tricesium arsenide (Cs₃As) (P6₃/mmc) was studied in DFT-r2SCAN, where its energy of formation equals -0.4 eV/atom.
LuIrGe (Pnma) was studied in DFT-PBEsol, where its net moment equals 0.0 μB/atom.
Within DFT-PBEsol, indium monoantimonide (InSb) (Pa-3) is found to have an energy of formation of 0.0 eV/atom. Measurements on InSb (zincblende, F-43m) find a formation enthalpy of -30.5 kJ/mol (300 K).
Within DFT-r2SCAN, half-Heusler lanthanum platinum bismuthide is found to have a density of 10.80 g/cm³, an energy above competing phases of -72 meV/atom, a cohesive energy of 5.13 eV/atom and a states at Fermi level of 0.01 per eV per atom.
CsTiBr₃ (P-6m2) was studied in r²SCAN+rVV10, where its density equals 4.46 g/cm³ and its cohesive energy equals 3.72 eV/atom.
K₂CuAlP₂ (P4₂/m) was studied in DFT-HSE06, where its calculated band gap equals 2.4 eV.
cristobalite-type boron orthophosphate (I-4) was studied in diffusion Monte Carlo on cohesion (with LDA's fixed nodes), where its cohesive energy by diffusion Monte Carlo equals 5.97 eV per atom.
MgFeNi2Sb2 (I-42d) was studied in DFT-r2SCAN, where its energy of formation equals -0.3 eV/atom.